- wurtzite magnesium selenide, (10-10)-oriented surface, 11.0 Å film: RPBE+D3 electron affinity 3.52 eV
- tetragonal gallium orthoniobate (#119), (100)-oriented surface, 7.6 Å film: r2SCAN electron affinity 4.09 eV